DFT results

According to r2SCAN molecular dynamics, one impact of a neutral 5 eV Cl atom on fluorinated ($\bar{1}$11) facet of m-HfO$_2$ carrying 18.3 F per nm² (impinging along the normal, aimed 0.1 Å from the highest Hf, with the line 0.54 Å from an F atom 1.8 Å over the top and 0.10 Å from an Hf atom in the top level, surface at 0 K, depths below the host's highest atom (above it negative)) (remark: one trajectory, not a mean) has an instantaneous penetration depth of the projectile at 104.8 fs of -2.15 angstrom, an instantaneous penetration depth of the projectile at 140.8 fs of -2.05 angstrom, an instantaneous penetration depth of the projectile at 249.6 fs of -2.85 angstrom, an instantaneous penetration depth of the projectile at 363.6 fs of -3.87 angstrom, an instantaneous penetration depth of the projectile at 441.6 fs of -4.47 angstrom and an instantaneous penetration depth of the projectile at 567.6 fs of -5.21 angstrom.
According to r2SCAN molecular dynamics, one impact of a neutral 15 eV Ar atom on Br/Si(100)-(2×1) (two Br per dimer, one on each atom) (θ$_i$ = 0°, aim point 0.1 Å off the centre of the largest gap between the top atoms, impact parameters 1.90 Å to Si (1.2 Å below the top) and 0.15 Å to Si (2.5 Å below the top), T = 0 K, depth zero at the host's topmost atom and positive inward) (remark: one trajectory, not a mean) has an instantaneous penetration depth of the projectile at 163.8 fs of 0.82 angstrom, an instantaneous penetration depth of the projectile at 370.8 fs of -0.70 angstrom and an instantaneous penetration depth of the projectile at 577.5 fs of -2.86 angstrom.